First-principles data

ZnO (P3m1, trigonal)
functional: r2SCAN shifted to the HSE06 gap
static index of refraction (electronic only): 1.95
clamped-ion dielectric permittivity ε(∞): 3.80
refractive index at 589 nm: 2.06
optical birefringence (λ → ∞): 0.007
birefringence at 589 nm: 0.002
energy at which direct absorption first reaches 1 per micrometre: 2.50 eV
measured: ZnO (hexagonal, P63mc): size of the birefringence = 0.016 (at 589 nm); ZnO (wurtzite, P63mc): electronic permittivity = 3.75; ZnO (zincite, P63mc): refractive index = 2.013 (at 589 nm)